Simulation summary

ZrNb2CN2 [P-3m1], Hf substituting for Zr, 1 in 4 by optB86b-vdW => DOS within ~0.4 eV of E<sub>F</sub> 0.389 states/eV per atom
Sc-Ir-Ga compound Sc<sub>3</sub>Ir<sub>2</sub>Ga<sub>3</sub> [P31m] by vdW-DF-C09 => DOS within ~0.4 eV of E<sub>F</sub> 0.608 states/eV per atom
Mg-Pd-Zn compound MgPd<sub>5</sub>Zn<sub>2</sub> [I4/mmm], neutral missing Mg atom, periodic cell with 32 atoms by hybrid DFT (HSE06) => DOS within ~0.4 eV of E<sub>F</sub> 0.197 states/eV per atom
Ba5GaSi2 [I4/mcm], neutral Si interstitial, 32-atom cell by DFT (PBEsol) => DOS within ~0.4 eV of E<sub>F</sub> 0.808 states/eV per atom
magnesium indium vanadium chloride MgInVCl<sub>6</sub> [P312] by r2SCAN+rVV10 (remark: doubtful: the run may have ended in a false, metastable or unconverged electronic or spin state) => DOS within ~0.4 eV of E<sub>F</sub> 0.385 states/eV per atom, degree of spin polarisation around E<sub>F</sub> 85.69 %, maximum spin magnetic moment on a single atom 2.061 μ_B
Nb-Rh compound NbRh<sub>3</sub> [Pm-3m], substitutional Al impurity at the Rh site, 8.33% Al substitution by DFT (r2SCAN) => DOS within ~0.4 eV of E<sub>F</sub> 0.505 states/eV per atom
PtIrBaS<sub>2</sub>O<sub>4</sub> [C2] by DFT (PBEsol) => DOS within ~0.4 eV of E<sub>F</sub> 0.670 states/eV per atom, degree of spin polarisation around E<sub>F</sub> -3.01 %, maximum spin magnetic moment on a single atom 0.374 μ_B
Ir-Rh-Zn-In compound IrRhZnIn [P-43m] by DFT (LDA) (remark: doubtful) => DOS within ~0.4 eV of E<sub>F</sub> 0.377 states/eV per atom